Computed values

Mn₁₆SnGe (C2/m, monoclinic) / LDA / density of states within about 0.4 eV of the Fermi level: 1.226 states/eV per atom
Ga₅AlN₃As₃ (P3m1, trigonal), under biaxial strain of -1.2% in the (0001) plane / HSE06 / density of states within about 0.4 eV of the Fermi level: 0.073 states/eV per atom